Relaxed structures from a DFT study of interstitial O near the interface of SiO2 on GaN(1-100)

They can include metastable forms and reference structures, such as a clean host or a free molecule. Learned potentials proposed many of the starting structures, and made any amorphous part.

A periodic cell (Ga80H4N80O71Si35), relaxed in r2SCAN:
270
Lattice="12.7344 0 0 0 10.3688 0 -0.7418 0.9081 25.2844" pbc="T T T"
N 10.892 4.698 0.427
Ga 10.91 2.724 0.587
N 4.574 4.843 0.62
Ga 10.937 7.929 0.636
Ga 1.397 8.041 0.609
N 10.859 9.883 0.627
N 1.472 10.031 0.592
Ga 1.408 2.795 0.672
N 7.712 4.61 0.697
N 1.398 4.748 0.661
Ga 7.747 8.015 0.673
Ga 4.599 2.887 0.791
Ga 4.554 8.064 0.791
N 4.627 10.018 0.812
Ga 7.739 2.698 0.938
N 7.705 9.984 0.887
Ga 12.525 0.236 1.481
Ga 9.337 5.362 1.545
Ga 12.485 5.422 1.468
N 12.518 2.186 1.564
Ga 6.171 5.429 1.645
Ga 2.97 5.481 1.587
N 9.346 7.309 1.613
N 12.55 7.374 1.579
Ga 9.355 0.208 1.706
Ga 2.993 0.285 1.68
N 2.987 2.236 1.671
N 9.412 2.152 1.719
N 2.927 7.422 1.665
N 6.166 7.373 1.663
Ga 6.155 0.268 1.82
N 6.117 2.207 1.822
N 12.51 4.786 3.344
Ga 12.517 2.824 3.404
N 2.976 4.812 3.427
N 9.352 4.774 3.415
Ga 9.356 7.972 3.448
Ga 12.535 8.009 3.41
N 12.533 9.973 3.36
Ga 9.379 2.823 3.512
Ga 2.973 2.858 3.491
N 6.157 4.804 3.485
Ga 2.949 8.028 3.49
Ga 6.166 8.003 3.498
N 9.359 9.929 3.51
N 2.973 9.985 3.487
Ga 6.155 2.856 3.595
N 6.156 9.952 3.592
Ga 1.357 5.432 4.332
Ga 10.951 5.421 4.339
Ga 7.777 0.233 4.434
Ga 10.969 0.226 4.365
Ga 1.358 0.253 4.355
Ga 4.549 0.254 4.439
N 1.363 2.208 4.369
N 4.544 2.207 4.446
N 7.781 2.191 4.437
N 10.969 2.182 4.402
Ga 4.553 5.446 4.392
Ga 7.773 5.425 4.383
N 1.36 7.383 4.394
N 4.552 7.391 4.401
N 7.765 7.368 4.397
N 10.961 7.37 4.372
Ga 1.369 2.841 6.207
Ga 10.949 2.835 6.227
N 1.369 4.796 6.185
N 4.567 4.801 6.232
N 7.768 4.79 6.226
N 10.945 4.79 6.193
Ga 1.378 8.023 6.226
Ga 4.564 8.024 6.236
Ga 7.758 8.016 6.227
Ga 10.96 8.013 6.212
N 1.374 9.979 6.196
N 10.956 9.968 6.207
Ga 4.561 2.849 6.262
Ga 7.774 2.838 6.26
N 4.557 9.974 6.253
N 7.764 9.968 6.255
N -0.207 2.197 7.148
N 2.958 2.205 7.134
Ga -0.21 5.434 7.141
Ga 2.956 5.435 7.13
Ga 6.172 5.434 7.147
Ga 9.365 5.425 7.148
N 9.36 7.375 7.115
Ga -0.2 10.61 7.14
Ga 2.958 10.621 7.136
Ga 6.159 10.616 7.144
Ga 9.366 10.616 7.135
N 6.171 2.204 7.155
N 9.364 2.202 7.173
N -0.193 7.384 7.176
N 2.972 7.387 7.151
N 6.158 7.385 7.153
Ga 9.352 8.025 8.929
Ga 2.971 2.849 8.958
Ga 9.352 2.849 9.014
Ga -0.214 2.851 8.972
Ga 6.177 2.852 8.984
N -0.215 4.805 8.988
N 2.958 4.801 8.969
N 6.18 4.805 8.992
N 9.365 4.795 8.997
Ga -0.174 8.015 9.026
Ga 2.992 8.032 8.986
Ga 6.157 8.026 8.992
N -0.201 9.968 8.975
N 2.971 9.979 8.96
N 6.155 9.976 8.964
N 9.351 9.982 8.964
N 1.379 2.189 9.847
N 4.576 2.198 9.857
N 7.752 2.224 9.947
N 10.944 2.216 9.931
Ga 1.369 5.446 9.928
Ga 4.56 5.448 9.873
Ga 7.783 5.419 9.935
N 7.774 7.374 9.861
N 10.92 7.368 9.866
Ga 1.391 10.603 9.895
Ga 4.56 10.607 9.883
Ga 7.743 10.635 9.86
Ga 10.945 10.637 9.871
Ga 10.945 5.411 9.973
N 1.455 7.397 9.976
N 4.563 7.4 9.954
Ga 1.384 2.83 11.645
Ga 10.816 8.091 11.627
Ga 4.567 2.864 11.656
N 1.343 4.796 11.74
N 4.555 4.821 11.684
Ga 7.776 8.044 11.654
N 1.429 9.969 11.716
N 4.546 9.969 11.698
N 7.718 9.989 11.659
N 10.905 9.998 11.686
Ga 10.962 2.815 11.79
Ga 7.729 2.862 11.806
N 7.808 4.805 11.804
N 10.931 4.767 11.828
Ga 4.594 8.035 11.817
Ga 1.584 8.072 11.837
O -0.195 7.567 12.223
N 2.98 2.235 12.521
N -0.146 2.043 12.618
Ga 6.153 5.395 12.642
N 6.247 7.348 12.601
Ga 9.304 10.615 12.59
N 6.109 2.164 12.715
N 9.339 2.168 12.652
Ga 2.958 5.402 12.674
N 9.349 7.444 12.69
Ga -0.204 10.424 12.671
Ga 2.988 10.634 12.699
Ga 6.136 10.567 12.651
Ga 9.385 5.45 12.839
Ga -0.205 5.158 12.915
N 3.081 7.381 13.066
N -0.2 6.896 13.538
H 9.357 2.444 13.636
Si 2.919 2.845 14.174
O 2.845 4.435 14.183
O 5.998 4.445 14.181
Si 6.321 7.983 14.248
O -0.273 9.445 14.219
O 6.045 9.556 14.173
O 9.106 9.814 14.181
H 2.908 10.251 14.16
Si 0.069 2.545 14.285
Si 5.792 2.868 14.323
Si 9.177 8.223 14.306
O -0.243 4.098 14.378
O 9.472 5.086 14.627
O 1.577 2.175 14.789
O 4.316 2.369 14.823
Si 12.049 7.995 14.771
O 5.141 7.094 14.917
Si 3.568 7.524 14.888
O 7.772 7.625 14.888
O 11.738 1.657 15.111
O 10.467 7.849 15.166
O 6.75 2.222 15.415
O 3.667 8.959 15.684
O 2.745 6.53 15.865
O 0.002 7.395 16.076
Si 9.435 4.689 16.187
O 10.38 3.407 16.461
Si 11.379 2.179 16.597
O 7.965 4.175 16.612
Si 7.298 2.736 16.845
O 8.22 1.471 17.181
O 0.02 2.667 17.281
O 9.836 5.79 17.31
Si 3.885 9.208 17.291
O 10.76 0.975 17.468
Si 2.751 6.478 17.511
Si 0.058 7.668 17.657
O 2.776 10.334 17.657
O 0.338 9.262 17.753
O 6.266 2.978 18.048
O 3.645 7.75 17.966
O 5.273 9.672 18.014
O 3.411 5.139 18.131
O 1.265 6.683 18.122
Si 9.331 1.029 18.224
O 11.47 7.372 18.511
Si 1.46 10.074 18.564
Si 10.132 6.496 18.731
Si 0.422 2.562 18.84
O 9.008 9.95 18.781
O 1.582 3.603 19.111
O 0.909 1.069 19.181
O 8.872 7.418 19.169
O 4.094 2.806 19.315
Si 3.086 4.064 19.311
O 9.373 2.179 19.369
Si 5.686 2.577 19.493
Si 5.631 9.87 19.613
O 1.876 9.072 19.729
O 6.033 1.048 19.837
O 11.902 2.953 19.757
Si 8.538 8.844 19.842
O 10.422 5.525 20.01
O 6.928 8.985 20.059
Si 10.582 2.343 20.439
O 4.339 9.584 20.57
O 6.301 3.446 20.723
O 3.183 4.679 20.794
O 10.933 0.85 20.916
O 3.317 7.242 20.887
Si 2.946 8.793 20.877
O 8.162 5.262 21.212
O 5.503 5.88 21.225
O 9.436 9.048 21.198
Si 9.756 4.995 21.389
O 10.071 3.408 21.537
Si 3.901 5.908 21.514
Si 6.658 4.784 21.552
O 12.074 8.944 21.784
Si 10.726 9.866 21.776
O 2.085 9.121 22.194
O 10.36 5.689 22.755
Si 0.59 9.262 22.804
O 3.494 5.81 23.091
O 0.319 10.852 23.117
O 6.627 4.669 23.177
O 10.528 10.413 23.281
O 2.637 0.903 23.829
O 8.22 11.045 23.804
O 8.267 6.568 23.927
O 5.437 11.085 23.873
Si 9.873 6.441 24.114
O 5.634 6.841 24.141
Si 6.884 5.846 24.25
O 0.539 8.403 24.168
Si 9.756 1.028 24.265
Si 1.1 1.285 24.25
O 10.107 2.592 24.358
O 0.785 2.848 24.354
Si 4.04 6.634 24.358
O 10.426 7.911 24.354
H 7.078 8.73 24.45
Si 6.873 1.175 24.53
Si 4.039 1.312 24.487
O 4.088 2.908 24.532
O 3.472 8.113 24.508
O 6.982 2.746 24.656
H 0.685 6.002 24.982

A periodic cell (Ga80H4N80O71Si35, charge +1, net moment 1 μB), relaxed in r2SCAN:
270
Lattice="12.7344 0 0 0 10.3688 0 -0.7418 0.9081 25.2844" pbc="T T T"
N 10.89 4.695 0.432
Ga 10.908 2.721 0.59
N 4.572 4.837 0.624
Ga 10.934 7.927 0.638
Ga 1.395 8.037 0.611
N 10.857 9.879 0.631
N 1.469 10.027 0.596
Ga 1.405 2.791 0.673
N 7.71 4.606 0.703
N 1.395 4.744 0.665
Ga 7.744 8.01 0.676
Ga 4.596 2.881 0.793
Ga 4.551 8.059 0.792
N 4.625 10.013 0.817
Ga 7.736 2.694 0.94
N 7.702 9.978 0.892
Ga 12.523 0.233 1.481
Ga 9.335 5.358 1.547
Ga 12.483 5.419 1.468
N 12.515 2.183 1.569
Ga 6.169 5.425 1.645
Ga 2.968 5.477 1.587
N 9.344 7.306 1.619
N 12.547 7.37 1.584
Ga 9.352 0.204 1.707
Ga 2.99 0.281 1.681
N 9.409 2.148 1.724
N 2.984 2.231 1.676
N 2.925 7.418 1.67
N 6.164 7.367 1.669
Ga 6.153 0.264 1.822
N 6.114 2.202 1.826
N 12.508 4.783 3.35
Ga 12.514 2.821 3.404
N 2.973 4.809 3.433
N 9.35 4.771 3.422
Ga 9.353 7.969 3.449
Ga 12.532 8.007 3.411
N 12.53 9.97 3.366
Ga 9.376 2.82 3.513
Ga 2.97 2.854 3.492
N 6.155 4.801 3.492
Ga 2.946 8.025 3.49
Ga 6.163 8 3.499
N 9.355 9.926 3.516
N 2.97 9.982 3.493
Ga 6.153 2.852 3.596
N 6.153 9.948 3.599
Ga 1.354 5.429 4.33
Ga 10.949 5.419 4.338
Ga 7.774 0.23 4.434
Ga 10.966 0.225 4.364
Ga 1.355 0.251 4.353
Ga 4.546 0.251 4.439
N 1.36 2.206 4.375
N 7.779 2.188 4.444
N 10.967 2.18 4.409
Ga 4.55 5.443 4.391
Ga 7.77 5.422 4.383
N 1.357 7.38 4.402
N 4.548 7.387 4.408
N 7.763 7.365 4.404
N 10.959 7.368 4.38
N 4.541 2.204 4.452
Ga 1.366 2.841 6.206
Ga 10.946 2.835 6.226
N 1.365 4.796 6.193
N 4.564 4.8 6.24
N 7.766 4.789 6.234
N 10.942 4.79 6.201
Ga 1.374 8.023 6.225
Ga 4.561 8.023 6.236
Ga 7.755 8.016 6.227
Ga 10.957 8.014 6.21
N 1.371 9.979 6.204
N 10.952 9.968 6.215
Ga 4.559 2.848 6.261
Ga 7.77 2.837 6.26
N 4.553 9.973 6.262
N 7.761 9.966 6.264
N 2.954 2.204 7.141
Ga 2.954 5.434 7.128
Ga 6.169 5.433 7.145
Ga 9.362 5.424 7.146
Ga 12.521 5.434 7.139
N 9.36 7.375 7.126
Ga -0.204 10.613 7.136
Ga 2.955 10.621 7.134
Ga 6.156 10.616 7.144
Ga 9.363 10.617 7.135
N -0.211 2.199 7.157
N 6.167 2.203 7.163
N 9.362 2.202 7.183
N -0.196 7.385 7.188
N 2.966 7.386 7.161
N 6.155 7.384 7.16
Ga 9.344 8.029 8.927
Ga 2.971 2.849 8.956
Ga -0.217 2.855 8.971
Ga 6.173 2.852 8.983
Ga 9.345 2.852 9.013
N -0.218 4.81 9
N 2.954 4.803 8.978
N 6.177 4.805 8.999
N 9.364 4.799 9.008
Ga -0.179 8.026 9.021
Ga 2.992 8.034 8.983
Ga 6.153 8.028 8.988
N -0.207 9.974 8.983
N 2.965 9.98 8.969
N 6.151 9.976 8.974
N 9.35 9.984 8.977
N 1.376 2.193 9.855
N 4.572 2.199 9.864
N 10.941 2.224 9.942
Ga 1.369 5.445 9.921
Ga 4.56 5.448 9.871
Ga 7.777 5.421 9.934
N 7.771 7.376 9.868
N 10.925 7.374 9.89
Ga 1.387 10.61 9.889
Ga 4.556 10.609 9.885
Ga 7.737 10.639 9.864
Ga 10.941 10.649 9.867
N 7.749 2.226 9.956
Ga 10.941 5.412 9.971
N 1.444 7.399 9.997
N 4.557 7.4 9.962
Ga 1.393 2.825 11.647
Ga 10.755 8.13 11.607
Ga 4.567 2.861 11.659
N 1.35 4.806 11.749
N 4.556 4.819 11.687
Ga 7.755 8.049 11.653
N 1.414 9.968 11.724
N 4.536 9.971 11.708
N 7.714 9.992 11.671
N 10.903 10.014 11.702
Ga 10.949 2.811 11.792
Ga 7.718 2.862 11.807
N 7.803 4.806 11.809
N 10.926 4.777 11.844
Ga 4.599 8.038 11.814
Ga 1.639 8.089 11.81
O -0.21 7.543 12.308
N 2.978 2.235 12.533
N -0.147 2.065 12.633
Ga 6.149 5.393 12.649
N 6.239 7.347 12.61
Ga 9.288 10.63 12.603
N 6.104 2.166 12.723
N 9.331 2.179 12.665
Ga 2.981 5.397 12.678
N 9.338 7.446 12.698
Ga -0.205 10.455 12.668
Ga 2.988 10.638 12.714
Ga 6.127 10.573 12.66
Ga 9.357 5.441 12.848
Ga -0.196 5.08 12.88
N 3.064 7.377 13.077
N -0.313 6.909 13.52
H 9.349 2.455 13.65
Si 2.919 2.849 14.187
O 2.832 4.438 14.189
O 5.995 4.447 14.188
O -0.247 9.448 14.221
O 6.043 9.558 14.179
O 9.128 9.817 14.194
H 2.881 10.243 14.171
Si 0.073 2.554 14.308
Si 5.792 2.87 14.334
Si 6.308 7.985 14.256
Si 9.15 8.227 14.303
O -0.225 4.117 14.396
O 9.495 5.11 14.636
O 1.578 2.178 14.803
O 4.315 2.373 14.832
O 5.134 7.087 14.92
Si 3.567 7.527 14.907
O 7.76 7.626 14.896
Si 12.009 8.079 14.858
O 11.737 1.659 15.114
O 10.449 7.835 15.164
O 6.75 2.216 15.419
O 3.669 8.962 15.691
O 2.736 6.527 15.868
O 0.016 7.399 16.073
Si 9.435 4.686 16.195
O 10.381 3.403 16.45
Si 11.372 2.17 16.61
O 7.963 4.17 16.596
Si 7.3 2.73 16.851
O 8.228 1.467 17.176
O 0.015 2.656 17.286
O 9.838 5.786 17.314
Si 3.891 9.207 17.305
O 10.754 0.956 17.462
Si 2.765 6.463 17.519
Si 0.076 7.657 17.68
O 0.353 9.25 17.742
O 2.78 10.331 17.664
O 3.649 7.741 17.963
O 5.281 9.664 18.018
O 6.276 2.975 18.056
O 3.423 5.124 18.128
O 1.271 6.659 18.119
Si 9.327 1.023 18.232
O 11.473 7.362 18.497
Si 1.466 10.068 18.573
Si 10.131 6.489 18.742
Si 0.424 2.555 18.847
O 8.998 9.948 18.79
O 1.592 3.591 19.099
O 0.903 1.058 19.184
O 8.877 7.417 19.167
O 4.103 2.794 19.318
Si 3.095 4.05 19.315
O 9.383 2.184 19.36
Si 5.695 2.569 19.503
Si 5.635 9.862 19.623
O 1.875 9.051 19.726
O 6.043 1.038 19.839
O 11.907 2.949 19.764
Si 8.536 8.837 19.853
O 10.428 5.523 20.017
O 6.926 8.97 20.068
Si 10.584 2.34 20.444
O 4.333 9.579 20.566
O 6.308 3.438 20.731
O 3.183 4.672 20.793
O 10.925 0.842 20.913
O 3.318 7.232 20.887
Si 2.945 8.782 20.882
O 8.164 5.26 21.211
O 5.503 5.87 21.226
O 9.436 9.039 21.204
Si 9.756 4.991 21.397
O 10.071 3.404 21.539
Si 3.902 5.899 21.518
Si 6.662 4.779 21.558
O 12.074 8.94 21.785
Si 10.725 9.861 21.782
O 2.082 9.117 22.193
O 10.36 5.685 22.761
Si 0.588 9.258 22.808
O 3.492 5.802 23.094
O 0.316 10.847 23.119
O 6.633 4.666 23.182
O 10.528 10.412 23.284
O 2.635 0.896 23.834
O 8.218 11.038 23.809
O 8.267 6.568 23.934
O 5.435 11.077 23.878
Si 9.872 6.439 24.119
O 5.631 6.835 24.146
O 0.538 8.398 24.171
Si 9.753 1.026 24.268
Si 1.098 1.28 24.253
Si 6.884 5.844 24.254
O 10.104 2.59 24.362
O 0.782 2.843 24.357
Si 4.038 6.628 24.361
O 10.428 7.908 24.359
Si 6.87 1.169 24.533
Si 4.036 1.306 24.489
O 4.086 2.902 24.536
O 3.467 8.105 24.512
H 7.075 8.724 24.454
O 6.979 2.74 24.66
H 0.682 5.998 24.985

A periodic cell (Ga80H4N80O71Si35, charge +2), relaxed in r2SCAN:
270
Lattice="12.7344 0 0 0 10.3688 0 -0.7418 0.9081 25.2844" pbc="T T T"
N 10.877 4.7 0.419
Ga 10.895 2.727 0.573
N 4.561 4.845 0.623
Ga 10.924 7.935 0.626
Ga 1.385 8.046 0.597
N 10.845 9.887 0.633
N 1.457 10.034 0.589
Ga 1.395 2.799 0.661
N 7.694 4.618 0.691
N 1.385 4.752 0.657
Ga 7.721 8.021 0.666
Ga 4.584 2.889 0.784
Ga 4.54 8.068 0.786
N 4.615 10.02 0.815
Ga 7.721 2.704 0.924
N 7.689 9.988 0.888
Ga 12.469 5.428 1.447
Ga 12.512 0.242 1.468
Ga 9.319 5.367 1.526
N 12.504 2.191 1.561
Ga 6.155 5.433 1.637
Ga 2.957 5.487 1.575
N 9.324 7.314 1.6
N 12.538 7.378 1.577
Ga 9.337 0.215 1.698
Ga 2.979 0.289 1.67
N 2.972 2.239 1.672
N 9.395 2.158 1.712
N 2.913 7.427 1.668
N 6.147 7.376 1.676
Ga 6.141 0.273 1.818
N 6.103 2.211 1.823
N 12.496 4.794 3.342
Ga 12.502 2.832 3.39
N 2.962 4.82 3.429
N 9.329 4.781 3.41
Ga 9.325 7.98 3.424
Ga 12.518 8.017 3.396
N 12.519 9.98 3.364
Ga 9.359 2.83 3.497
Ga 2.96 2.865 3.481
N 6.139 4.811 3.49
Ga 2.934 8.037 3.481
Ga 6.145 8.011 3.501
N 9.338 9.937 3.512
N 2.959 9.993 3.491
Ga 6.141 2.862 3.588
N 6.139 9.959 3.603
Ga 10.95 0.238 4.347
Ga 1.344 0.265 4.341
Ga 1.342 5.441 4.311
Ga 10.929 5.428 4.312
N 10.931 7.376 4.347
Ga 7.761 0.24 4.433
Ga 4.533 0.263 4.437
N 1.349 2.219 4.373
N 7.766 2.199 4.444
N 10.952 2.192 4.398
Ga 7.754 5.434 4.373
Ga 4.537 5.454 4.383
N 1.347 7.392 4.399
N 4.527 7.4 4.426
N 7.746 7.378 4.413
N 4.528 2.216 4.455
Ga 10.925 2.846 6.208
Ga 1.36 2.854 6.194
N 1.36 4.81 6.189
N 4.549 4.816 6.244
N 7.746 4.803 6.232
N 10.918 4.799 6.186
Ga 1.356 8.044 6.209
Ga 4.544 8.039 6.246
Ga 7.735 8.029 6.235
Ga 10.903 8.028 6.156
N 1.362 9.995 6.206
N 10.937 9.981 6.209
Ga 7.759 2.849 6.254
Ga 4.553 2.862 6.256
N 4.54 9.986 6.273
N 7.75 9.979 6.274
Ga 2.943 0.262 7.134
Ga 6.147 0.263 7.147
Ga 9.355 0.256 7.139
Ga 12.515 0.27 7.113
N 2.947 2.217 7.149
N 12.512 2.219 7.144
Ga 6.156 5.45 7.146
Ga 9.342 5.44 7.132
Ga 12.5 5.44 7.093
Ga 2.943 5.455 7.112
N 9.342 7.393 7.144
N 12.489 7.388 7.104
N 6.156 2.22 7.17
N 9.351 2.21 7.181
N 2.93 7.407 7.21
N 6.13 7.402 7.187
Ga 12.377 8.069 8.869
Ga -0.237 2.837 8.957
Ga 2.986 2.851 8.954
Ga 6.176 2.873 8.985
Ga 9.338 2.855 9.005
N -0.235 4.822 8.976
N 2.966 4.838 8.981
N 6.164 4.828 9.007
N 9.345 4.803 8.99
Ga 9.321 8.039 8.962
Ga 3.043 8.064 9.015
Ga 6.152 8.052 9.013
N -0.207 10 8.971
N 2.965 9.991 8.998
N 6.149 9.998 8.986
N 9.357 9.994 8.994
N 1.377 2.23 9.863
N 4.574 2.23 9.888
N 10.938 2.214 9.945
Ga 1.361 5.271 9.894
Ga 7.77 5.435 9.937
Ga 10.907 5.425 9.939
Ga 4.574 5.483 9.9
N 7.754 7.389 9.892
N 10.909 7.377 9.912
Ga 1.389 10.623 9.904
Ga 4.575 10.637 9.912
Ga 10.948 10.631 9.897
Ga 7.743 10.661 9.869
N 7.746 2.247 9.963
N 4.542 7.434 10.039
N 1.219 7.54 9.969
N 0.826 7.803 11.149
Ga 1.42 2.87 11.658
Ga 4.611 2.926 11.677
N 1.371 4.883 11.749
N 4.571 4.883 11.716
Ga 11.03 8.008 11.718
Ga 7.826 8.072 11.676
N 4.6 10.02 11.742
N 7.76 10.016 11.67
Ga 7.745 2.889 11.817
Ga 10.945 2.856 11.773
N 7.811 4.832 11.809
N 10.901 4.796 11.797
N 11.01 9.956 11.752
N 1.491 10.107 11.768
Ga 4.65 8.092 11.902
N -0.128 2.161 12.624
N 9.363 2.183 12.649
N 3.012 2.324 12.558
Ga -0.155 10.582 12.632
Ga 9.354 10.63 12.57
N 6.129 2.204 12.741
Ga 6.187 5.441 12.681
Ga 3.002 5.487 12.703
N 6.302 7.391 12.67
N 9.405 7.495 12.693
Ga 6.209 10.61 12.692
Ga 3.105 10.768 12.722
Ga -0.241 5.186 12.802
Ga 9.358 5.5 12.841
Ga 1.679 8.436 12.802
O 12.17 6.977 13.219
N 3.227 7.412 13.319
H 9.387 2.431 13.643
O 0.272 9.136 13.988
H 2.909 10.192 14.134
Si 2.939 2.942 14.215
O 2.822 4.521 14.195
O 6.001 4.481 14.205
O 6.112 9.6 14.211
O 9.185 9.895 14.187
Si 0.091 2.662 14.3
O -0.233 4.226 14.336
Si 6.446 8.04 14.321
Si 9.275 8.305 14.292
Si 5.814 2.905 14.357
O 9.399 5.185 14.628
Si 12.161 7.841 14.641
O 1.589 2.278 14.811
O 4.322 2.434 14.848
O 7.912 7.714 14.937
O 11.831 1.646 15.066
O 5.368 7.112 15.084
Si 3.789 7.461 15.073
O 10.644 8.034 15.1
O 6.748 2.223 15.439
O 3.756 8.928 15.775
O 0.152 7.136 15.86
O 2.994 6.411 15.987
O 10.223 3.277 16.18
Si 9.361 4.649 16.153
Si 11.288 2.144 16.524
O 7.901 4.173 16.647
Si 7.261 2.716 16.898
O 8.171 1.449 17.235
O 10.697 0.873 17.304
O -0.209 2.801 17.312
O 9.88 5.669 17.292
Si 3.953 9.188 17.388
Si 0.175 7.48 17.48
O 0.532 9.059 17.489
Si 2.894 6.39 17.627
O 2.847 10.323 17.715
O 1.335 6.511 18.046
O 6.217 2.921 18.094
O 3.677 7.735 18.073
O 5.359 9.637 18.051
Si 9.351 1.021 18.207
O 3.545 5.076 18.287
O 11.557 7.266 18.302
Si 1.452 9.971 18.463
Si 10.194 6.464 18.669
Si 0.389 2.504 18.792
O 0.702 0.931 18.915
O 1.694 3.388 18.933
O 9.015 10.004 18.877
O 8.977 7.456 19.061
O 9.567 2.259 19.229
Si 3.107 3.95 19.391
O 4.145 2.729 19.509
Si 5.739 2.502 19.58
O 1.814 9.037 19.703
Si 5.678 9.799 19.665
O 6.095 0.97 19.913
O 12.057 2.914 19.917
Si 8.579 8.809 19.853
O 10.457 5.558 19.995
O 6.966 8.887 20.084
Si 10.638 2.361 20.448
O 4.33 9.491 20.537
O 6.428 3.374 20.762
Si 2.912 8.733 20.84
O 10.849 0.846 20.936
O 3.008 4.605 20.857
O 3.248 7.169 20.865
O 8.144 5.325 21.16
O 5.404 5.736 21.2
O 9.461 8.972 21.219
Si 9.737 5.027 21.356
O 10.037 3.435 21.488
Si 6.667 4.767 21.542
Si 3.807 5.829 21.522
O 12.077 8.949 21.774
Si 10.716 9.848 21.793
O 2.082 9.107 22.164
O 10.326 5.701 22.739
Si 0.594 9.262 22.792
O 3.439 5.793 23.109
O 0.316 10.853 23.102
O 6.681 4.683 23.167
O 10.524 10.392 23.3
O 2.626 0.896 23.831
O 8.209 11.039 23.808
O 8.256 6.618 23.949
O 5.424 11.08 23.872
Si 9.861 6.453 24.102
O 5.608 6.825 24.113
Si 1.089 1.286 24.24
Si 6.881 5.864 24.241
O 0.547 8.408 24.16
Si 9.746 1.025 24.263
O 0.774 2.849 24.35
O 10.1 2.589 24.35
Si 4.017 6.63 24.352
O 10.445 7.908 24.358
H 7.011 8.735 24.444
Si 6.859 1.175 24.524
Si 4.027 1.311 24.482
O 4.076 2.907 24.53
O 3.457 8.11 24.511
O 6.961 2.747 24.648
H 0.676 6.004 24.976
